gas-phase reaction PMe3 + HF → PMe2F + CH4
functional: transition-state theory on PBE0-D3(BJ)
remark: not checked against measurements; the barrier from the reactants' complex may be much higher
log10 of the reaction frequency per molecule (s⁻¹) in 100 Pa of co-reactant at 200 °C: -23.1
log10 of the reaction frequency per molecule (s⁻¹) in 100 Pa of co-reactant at 300 °C: -18.4
log10 of the reaction frequency per molecule (s⁻¹) in 100 Pa of co-reactant at 400 °C: -15.2

In-Ga-Zn oxide (amorphous, 4:1:1 metal atomic ratio), O atom (bonded to 2 In and 1 Zn; to 3 In and 1 Zn without the defect; 2.65 Å from the defect) at an O vacancy (charge +2; the missing O was bonded to 3 In and 1 Zn; nearest metals In at 2.4 Å, In at 2.6 Å, Zn at 2.6 Å, In at 2.7 Å and In at 3.3 Å)
functional: DFT-r2SCAN
remark: such values missed their lab check; a learned potential made the glass
nuclear quadrupole coupling constant C_Q of ¹⁷O: 4.19 MHz
EFG asymmetry parameter η: 0.26

gaseous TaClBr, name: bromochlorotantalum
functional: ωB97M-V//ωB97X-D3(BJ)
remark: a ground state's spin is unsure
E(cation//cation) − E(cation//neutral): -0.42 eV
anion relaxation energy (E_relaxed − E_neutral geometry): -0.02 eV

free pair of neutral nitrogen and strontium atoms, lowest state found, impact parameter b = 0, vs. Ecm
functional: scalar-relativistic CCSD(T)
remark: not checked against measurements
internuclear separation at closest approach for E = 1 eV: 1.629 Å
internuclear separation at closest approach for E = 3 eV: 1.500 Å
internuclear separation at closest approach for E = 10 eV: 1.285 Å
internuclear separation at closest approach for E = 100 eV: 0.838 Å
internuclear separation at closest approach for E = 300 eV: 0.625 Å
internuclear separation at closest approach for E = 1000 eV: 0.4113 Å